Computed values

| crystal | symmetry | system | method | remark | isotropic ²⁷Al hyperfine coupling a [MHz] | axial ²⁷Al hyperfine coupling b (A∥ = a + 2b) [MHz] |
|---|---|---|---|---|---|---|
| α-aluminum(III) oxide | - | pair made of La at the Al position and C at the O position (La_Al–C_O), charge -1, spin 1/2, about C1 symmetry, nucleus: Al with 5 O at 1.88 to 2.06 Å and 1 C at 1.89 Å, 1.89 Å from the atom with the most spin | r²SCAN on HSE06 geometries | the isotropic part lacks core polarization | -41.2 | 1.86 |
| wurtzite aluminium nitride | P63mc, No. 186 | pair made of Si at the Al position and Li at the Al position (Si_Al–Li_Al), charge 0, spin 1/2, about C1 symmetry, nucleus: Al with 4 N at 1.87 to 1.91 Å, 1.89 Å from the atom with the most spin, the higher in isotropic coupling's size of 2 such | r²SCAN on HSE06 geometries | the isotropic part lacks core polarization | -25.3 | 0.72 |